Simulation summary

crystal, system, theory, remark, result
the reaction Al(Me-amd)(CH3)2* → Al(CH3)2* + Me-amd* on Al/Ir-terminated IrAl(110), "Me-amd: N,N'-dimethylacetamidinate", harmonic transition-state theory on r2SCAN+rVV10//rev-vdW-DF2, the same calculation in rev-vdW-DF2 missed its lab check on barriers, log₁₀ of the forward rate constant kf (s⁻¹) at 200 °C 12.5; log₁₀ of the forward rate constant kf (s⁻¹) at 300 °C 12.7; log₁₀ of the forward rate constant kf (s⁻¹) at 400 °C 12.9; log10 of the backward rate constant in site⁻¹ s⁻¹ at 300 °C and unit coverages 9.9; log10 of the reactive uptake coefficient per gas-surface collision at T = 300 °C 0.0
vapor-phase ligand metathesis of NbCl5 with SiH2Cl2 giving NbHCl4 and SiHCl3, -, transition-state theory with Eckart tunneling on ωB97M-V//ωB97X-D3(BJ), not checked against measurements, decadic logarithm of the reaction rate constant in cm³ per molecule per second at 100 °C in the high-pressure limit -24.3; decadic logarithm of the reaction rate constant in cm³ per molecule per second at 200 °C in the high-pressure limit -22.3; decadic logarithm of the reaction rate constant in cm³ per molecule per second at 300 °C in the high-pressure limit -21.0; decadic logarithm of the reaction rate constant in cm³ per molecule per second at 400 °C in the high-pressure limit -20.1